GaIr4La2Si3 [C222, no. 21] by BEEF-vdW -> N(E) within ~0.4 eV of EF 0.555 states/eV per atom
BaMg2MnSe4 [P21/m], neutral Se vacancy (next to 4 Mg), 32-atom cell by PBEsol -> avg. 1NN radial relaxation around the defect (+ outward, − inward) 0.420 Å, largest displacement magnitude among host-lattice atoms 0.444 Å
Zn3BeS2Se2 (11-20) [R3m, no. 160], 9.5 Å thick by HSE03 -> calculated smallest valence-to-conduction band gap at the same k-point 3.222 eV
VNbCa3O8 [Cm, no. 8] by SCAN -> calculated band gap 3.9 eV
Rh4Mo (110) [I4/m, no. 87], 8.5 Å thick by rev-vdW-DF2 -> calculated band gap 0.0 eV
Ga3Ba [P63/mmc, no. 194] by vdW-DF3-opt2 -> N(E) within ~0.2 eV of EF 0.589 states/eV per atom
SrMg2Bi2 [C2/m], (110) surface, 9.0 Å film by HISS (remark: doubtful: it includes the strain energy of another functional's geometry) -> surface energy per unit area 0.4 J m⁻²
AuLaAsH [P3m1, no. 156] by PBEsol -> Voigt–Reuss–Hill shear modulus 48.79 GPa, VRH-averaged elastic modulus E 123.6 GPa, elastic stiffness coefficient c11 188.6 GPa, elastic stiffness coefficient c12 67.00 GPa, elastic stiffness coefficient c13 54.19 GPa
PtSnTiS6 [Cm, no. 8], two-dimensional (2D) nanosheet, 2-layer slab by r2SCAN+rVV10 -> mh* (harmonic average over directions) 0.373 m_e
Na5Cl4Br [C2/m], (010) surface, 8.0 Å film by r2SCAN -> surface energy per unit area 0.4 J m⁻²
Ba5Pd2Bi [Fmmm] by r2SCAN -> cell parameter a 12.50 Å, cell parameter along the b axis 12.50 Å, unit-cell parameter c 15.61 Å
RhIrMnTa [I-4m2, no. 119], Ir_Mn^× defect, 32-atom supercell, referenced to the pure elements by SevenNet-l3i5 (machine-learned potential) -> ΔEf -0.4 eV